Simulation summary

SOGGA gives GaInSb2 [P-4m2, No. 115] a theoretical band-gap energy of 0.00 eV. As measured, Ga0.5In0.5Sb (alloy, F-43m) has a band gap of 0.43 eV.
HSE06 predicts that VCdAg2Te4 [I-42m, No. 121] (-1.5% [001] uniaxial strain) has a theoretical band-gap energy of 0.00 eV.
PBEsol predicts that KHBr2 [C2/c, No. 15] (in the KHI2 lattice) has a theoretical band-gap energy of 4.24 eV.
rev-vdW-DF2 gives Pt3TeSOSe3 [Cm, No. 8] (remark: doubtful: the gap is so narrow that the bands may be crossed or inverted) a theoretical band-gap energy of 0.02 eV.